DFT results

* the reaction SiF3I* → SiF3* + I* on Si-terminated IrSi(011) (axes b < a < c): RPBE//rev-vdW-DF2 (remark: the reactant is unbound in this method, so this means little) activation energy from the adsorbed reactant 0.76 eV
* amorphous InGaZnO4 (cooled at 3 K/ps), O atom (bonded to 2 In and 2 Zn; 3.82 Å from the defect) at interstitial H (charge +1; as a hydroxyl; nearest metals Zn at 2.3 Å, Ga at 2.4 Å, Zn at 2.4 Å, In at 2.6 Å and Zn at 2.7 Å): DFT-r2SCAN (remark: such values missed their lab check; a learned potential made the glass) NQCC C_Q for ¹⁷O 2.34 MHz, EFG asymmetry parameter η 0.65
* the reaction MoF6(g) + 3/4 Si2Cl6(g) + 9/4 H2(g) → Mo(s) + 3/2 SiF4(g) + 9/2 HCl(g): CCSD(T) with measured sublimation enthalpies ΔHr at 298 K -5.84 eV
* Al₃Sc [Pm3̄m], vacancy-mediated migration of Ga, on Al's site, paired with a vacancy of Al: DFT-r2SCAN (remark: this method missed its lab check) activation energy of diffusion at a fixed vacancy concentration 1.03 eV
* m-ZrO₂(1̄11), clean before modification, with 0.8 O nm⁻² converted to 2 F each, reaction O(surface) + 2 HF(g) → 2 F(surface) + H2O(g), 1.33 nm² cell: RPBE//r²SCAN+rVV10 (remark: not checked against measurements) mean differential reaction energy over the range from zero to this coverage -1.88 eV
* the Σ83 (735)[11-2] symmetric tilt grain boundary in diamond-cubic Si: DFT-HSE06 (remark: from thin grains and few k-points, so it can be tenths of an eV off) computed forbidden gap 1.50 eV, highest occupied level relative to the bulk VBM -0.10 eV, lowest unoccupied state energy referenced to the bulk conduction-band minimum 0.26 eV
* amorphous 2:1:1 indium-gallium-zinc oxide, In atom (bonded to 5 O; 3.97 Å from the defect) at an O vacancy holding one H (charge -1; as H on metal; the missing O was bonded to 1 In, 1 Ga and 2 Zn; nearest metals In at 1.8 Å, Zn at 2.0 Å, Zn at 2.3 Å, Ga at 2.7 Å and Ga at 3.5 Å): DFT-r2SCAN (remark: such values missed their lab check, which had only other elements; a learned potential made the glass; it may ionize in a larger cell; metals trap two of the electrons, and in HSE06 such forms are almost never as stable as charge +1) C_Q(¹¹⁵In) -284 MHz, EFG asymmetry parameter η 0.65
* SiGe:Bi (F-43m, [Bi] = 1.5×10²¹ cm⁻³, 6.25% of the Ge sublattice), ordered alloy, periodic array of neutral dopants, at the undoped r2SCAN lattice, no spin-orbit coupling: HSE06 on r²SCAN geometries (remark: not checked against measurements; the sampled k-points may miss some valleys) EF relative to the CB edge (undoped host, equal number of excess electrons, jellium countercharge) 0.376 eV
* bare anatase TiO₂(101) slab, ordered monolayer of the amine C10H6F17N (R-NH2 → RNH2*, R = 1H,1H,2H,2H-perfluorodecyl), 2.07 molecules per nm², 2 per cell: r²SCAN+rVV10 on rev-vdW-DF2 geometries (remark: this kind of calculation missed its lab check; such changes were mostly too negative) ΔΦ (vacuum level shift, no band bending) -1.23 eV
* α-cristobalite SiO₂(101) with 4.9 single Si-OH groups per nm², etch step (*CH2)(*O)2SiF + HF(g) → (*O)2SiF2 + *CH3 (HF breaking the Si-C back bond; CH2 in place of one of the site's O neighbours), 1.63 nm² cell: transition-state theory on RPBE//r²SCAN+rVV10 (remark: r2SCAN+rVV10 missed its lab check on barriers) log10(rate/s⁻¹) per free site, from the gas at 1 Torr and 25 °C -30.0, log10(rate/s⁻¹) per free site, from the gas at 1 Torr and 250 °C -16.1, log10(rate/s⁻¹) per free site, from the gas at 1 Torr and 600 °C -8.6, log10(k/s⁻¹) from the adsorbed state at 25 °C -25.9, log10(k/s⁻¹) from the adsorbed state at 250 °C -9.4, log10(k/s⁻¹) from the adsorbed state at 600 °C -0.5
* thermal atomic layer deposition of NbSi₂ from Nb(CH₃)₃Cl₂, followed by SiCl₄ and then H₂, on the Si-terminated NbSi₂(101̄2) surface, doses: 10 Pa for 2 s then 100 Pa for 10 s then 100 Pa for 10 s, with 5 s purges: a mean-field microkinetic model on RPBE//rev-vdW-DF2 (worse than guessing on published processes) (remark: this model missed its lab check; the model has no sink for the precursor's carbon, so any that stays limits growth; some by-products' volatility is assumed; saturation is unsure, as dense layers rebuild the surface; no growth of NbSi2; that may be false, as this functional puts deposition too far uphill) net Nb deposition per ALD cycle at 100 °C 0.00 atoms/nm², net Si deposition per ALD cycle at 100 °C 0.00 atoms/nm², net Nb deposition per ALD cycle at 200 °C 0.00 atoms/nm², net Si deposition per ALD cycle at 200 °C 0.00 atoms/nm², net Nb deposition per ALD cycle at 300 °C 0.00 atoms/nm², net Si deposition per ALD cycle at 300 °C 0.00 atoms/nm²
* CuAu-type In₀.₅Ga₀.₅As, V_As center, In and Ga in alternate (001) planes (the real alloy is mostly random), charge +1, atom: Ga with 3 As at 2.40 to 2.41 Å, 3.0 Å from the defect: r²SCAN ΔSCF (remark: such values missed their lab check, which had only other elements; one k-point can split like atoms by about 0.3 eV) Ga 2p binding energy shift with respect to the pristine bulk 0.64 eV, initial-state Ga 2p binding-energy shift with respect to the pristine crystal 0.72 eV, ΔEB(Ga 2p) due to final-state effects (vs. the pristine host) -0.08 eV
* reaction Al(Me-amd)* → Al* + Me-amd* on Ir(111), Me-amd: N,N'-dimethylacetamidinate: harmonic transition-state theory on optB88-vdW//rev-vdW-DF2 (remark: the same calculation in rev-vdW-DF2 missed its lab check on barriers) 200 °C forward rate constant, log10(k/s⁻¹) 0.9, 300 °C forward rate constant, log10(k/s⁻¹) 2.5, 400 °C forward rate constant, log10(k/s⁻¹) 3.6, common logarithm of the rate constant of the back reaction in s⁻¹ per site, at 300 °C and unit coverages 9.4
* Ta [Im3̄m], unsupported 0.66-nm-thick nanosheet with (100) faces, made, 4 atomic layers, 300 K, current along [001]: PBEsol + non-self-consistent spin-orbit coupling on rescaled r²SCAN geometries (remark: not checked against measurements) width-normalized ballistic conductance at ΔEF = -0.2 eV 9.07 G₀/nm, width-normalized ballistic conductance at ΔEF = -0.1 eV 8.49 G₀/nm, width-normalized ballistic conductance at ΔEF = +0.1 eV 7.98 G₀/nm, width-normalized ballistic conductance at ΔEF = +0.2 eV 8.09 G₀/nm
* an antiparallel bilayer of WSe2 midway between AbA BaB and AbA CbC stacking, sites lettered from the bottom, anions in capitals: RPA@PBEsol on r²SCAN+rVV10 geometries (remark: not checked against measurements; sensitive to the layer spacing, which this method didn't relax) relative energy with respect to AbA BaB stacking 23.93 meV per unit cell
* otherwise clean Al₀.₅Ga₀.₅N(101̄0) surface, reaction H* + H* → H2(g) (recombinative desorption) at two bonded surface atoms (Ga-H and N-H), 1.27 nm² cell: ωB97M-V//r²SCAN+rVV10 (remark: not checked against measurements; one random arrangement of the alloy) reaction energy to the separated products 1.99 eV, energy of reaction to the adsorbed products (desorption not included) 1.80 eV, desorption energy of the gaseous product 0.19 eV
* Sc substituting for Al at the coincidence interface of Al3Sc(111) with O-terminated α-quartz SiO2(0001), one antisite atom per 0.87 nm², matched at 3:4 surface cells, rotated by 30°, SiO2 strained by 1.7% and 1.7%: RPBE (remark: the same calculation in r2SCAN missed its lab check; an idealized interface, with no sites tried inside the SiO2; the partner has distorted; a lower structure may exist; the conductor would break within itself first; the fracture surfaces are metastable; the bare oxygen-rich face may have a lower form) per-antisite change in the ideal work of separation (Rice–Wang), Al₃Sc fracture surface, negative if embrittling 0.97 eV
* a-Si₃N₄ [4.3 NH₂ + 4.3 NH per nm²] in comparison with a-SiO₂ [4.1 OH per nm²], initial uptake of MoCl5 after the inhibitor acetylacetone (enol) (100 Pa; a full layer wherever it stays), precursor at 10 Pa: transition-state theory on r²SCAN+rVV10 (no better than guessing on published processes) (remark: this method missed its lab check on sticking probabilities; first steps on ideal surfaces, not a film's selectivity; one patch of a glass that a learned potential made; the limits are for a further step that takes 1 s or no time; the slab has a lower form; this approach missed its lab check on selectivity; uptake on Si3N4 may be too high; uptake on SiO2 may be too low) lower-bound estimate of the decadic logarithm of the uptake-rate ratio of Si₃N₄ to SiO₂ at 550 °C -33.6, upper bound of the log10 uptake-rate ratio of Si₃N₄ to SiO₂ at 550 °C -20.0
* amorphous 2:1:3 indium-gallium-zinc oxide, O atom (bonded to 1 In and 3 Zn; 3.16 Å from the defect) at an O vacancy (charge +2; the missing O was bonded to 1 In, 1 Ga and 2 Zn; nearest metals Zn at 1.8 Å, In at 2.1 Å, Zn at 2.5 Å, Ga at 2.7 Å and Zn at 3.1 Å): HSE06 on r²SCAN geometries (remark: such values missed their lab check; a learned potential made the glass; includes a lasting rearrangement of the glass) NQCC C_Q for ¹⁷O 3.07 MHz
* Si–Pd pair (neutral atoms, isolated), lowest electronic state found, spin-unrestricted: scalar-relativistic r²SCAN excess of α over β electrons at an interatomic distance of 0.2 Å 0.00, excess of α over β electrons at an interatomic distance of 0.25 Å 0.00, excess of α over β electrons at an interatomic distance of 0.3 Å 0.00, excess of α over β electrons at an interatomic distance of 0.35 Å 2, excess of α over β electrons at an interatomic distance of 0.4 Å 2, excess of α over β electrons at an interatomic distance of 0.45 Å 2
* H interstitial in an amorphous In-Zn mixed oxide (In:Zn = 2:1 by moles of metal): DD-PBE0 (remark: a learned potential made the glass; not checked against measurements; some of its traps are shallow in r2SCAN, and may ionise in a larger cell) standard deviation over samples of the +1/-1 transition level, between each charge's most stable site 0.13 eV
* Ni(tmeda)Cl2 adsorbed on Ni/Si-terminated NiSi(010) (axes b < a < c), tmeda: tetramethylethylenediamine: rev-vdW-DF2 (remark: this method missed its lab check on binding energies; some starts fell apart, so it may be short-lived) ΔG_ads (harmonic approximation, 200 °C, 10 Pa) -1.58 eV, ΔG_ads (harmonic approximation, 300 °C, 10 Pa) -1.31 eV, ΔG_ads (harmonic approximation, 400 °C, 10 Pa) -1.03 eV
* amorphous 1:3:2 indium-gallium-zinc oxide, Ga atom (neighbours O at 1.81, 1.84, 1.85 and 1.90 Å; nearest metal Ga at 2.81 Å; 4.28 Å from the defect) at interstitial H (charge 0; as H on metal; nearest metals Zn at 1.7 Å, Ga at 2.8 Å, Ga at 2.8 Å, Zn at 3.0 Å and Zn at 3.1 Å): HSE06 on r²SCAN geometries (remark: a learned potential made the glass; the structure isn't a minimum in HSE06; this method's Ga and In couplings were 30 to 70% too small in two measured radicals; the isotropic part lacks core polarization; this form is never the stable one in HSE06) ⁶⁹Ga isotropic hyperfine coupling constant 29.6 MHz, principal ⁶⁹Ga hyperfine coupling constant of smallest magnitude 26.6 MHz, intermediate-magnitude principal value of the ⁶⁹Ga hyperfine tensor 27.1 MHz, ⁶⁹Ga hyperfine coupling Azz (largest-magnitude principal value) 35.2 MHz
* 4H-SiC [P63mc], Be on C's site, on the quasi-cubic site of C, net spin 0 μB at charge +4 and 1 μB at charge +3: DD-r²SCAN (remark: it has rearranged away from the named sites; an unsure charge correction; such values missed their lab check) free-to-bound emission linewidth at 0 K (electron capture in charge state +4) 0.35 eV
* SiMe3(OH) adsorbed on bare CoSi2(111), ending in a Si-Co-Si trilayer, coverage 0.91 per nm², intact: rev-vdW-DF2 (remark: not checked against measurements) Ead (negative values indicate attraction to the surface) -0.78 eV
* the reaction Ru(Me-amd)2* → Ru(Me-amd)* + Me-amd* on Ru(0001), Me-amd: N,N'-dimethylacetamidinate: rev-vdW-DF2 Ru–N distance in the transition state, breaking bond 2.55 Å, abs(ν_imag) at the TS, rigid slab 140 cm^-1, net Bader charge of the adsorbate at the transition state -0.20 e, ΔZPE‡ (forward) -0.02 eV
* amorphous 4:1:1 indium-gallium-zinc oxide, O atom (neighbours Zn at 1.94 Å (which has 4 O), In at 2.11 Å (5 O), In at 2.17 Å (6 O), In at 2.17 Å (6 O); 2.59 Å from the defect) at interstitial H (charge 0; as H on metal; nearest metals Zn at 1.7 Å, In at 2.7 Å, In at 2.7 Å, In at 2.8 Å and In at 3.0 Å): LAK on r²SCAN geometries (remark: a learned potential made the glass; this form is never the stable one in HSE06) ¹⁷O isotropic hyperfine coupling constant -23.0 MHz, principal ¹⁷O HFCC (smallest in magnitude) -13.3 MHz, intermediate-magnitude principal value of the ¹⁷O hyperfine tensor -13.6 MHz, largest-magnitude principal component of the oxygen-17 hyperfine interaction -42.2 MHz
* gaseous Ta(OEt)⁻, quartet, anion of: ethoxotantalum: PBE0-D3(BJ)//ωB97X-D3(BJ) (remark: the doublet is spin-contaminated, so the true gap may differ much) ΔE_elec (doublet − quartet) 0.35 eV
* wurtzite GaN with In on 33.3% of the cation sites, (0001) film at 0% biaxial strain, one quasi-random Ga32In16N48 cell: DFT (LDA) (remark: the same calculation in r2SCAN+rVV10 missed its lab check) in-plane optical dielectric constant (perpendicular to c) 6.55, ε∞,∥ 6.76
* Ti–Pb pair (neutral atoms, isolated), lowest electronic state found: scalar-relativistic r²SCAN highest occupied molecular orbital energy at a separation of 1.3 Å -3.94 eV, highest occupied molecular orbital energy at a separation of 1.4 Å -4.32 eV, highest occupied molecular orbital energy at a separation of 1.5 Å -4.33 eV, highest occupied molecular orbital energy at a separation of 1.6 Å -4.29 eV, highest occupied molecular orbital energy at a separation of 1.8 Å -4.22 eV, highest occupied molecular orbital energy at a separation of 2 Å -3.89 eV
* gas-phase ion-pair formation e⁻ + Ir(hfac)(CO) → Ir(hfac)⁻ + CO⁺ + e⁻, hfac: hexafluoroacetylacetonato: r²SCAN-D4//ωB97X-D3(BJ) (remark: not checked against measurements) thermodynamic threshold energy at 0 K 15.25 eV
* additional bismuth atom in the amorphous SiO₂ matrix, charge 0, mean over cells' lowest sites: DD-PBE0 on r²SCAN geometries (remark: not checked against measurements; a learned potential made the glass) E_sol (ref. free Bi atom) 0.31 eV